Task: estimate the DFT-PBEsol result for Fe3Co2Ni5 (space group P3m1).
Answer: density of states within about 0.4 eV of the Fermi level 1.294 states/eV per atom, spin polarisation near the Fermi level -34.68 % and largest spin moment on one atom 2.366 μB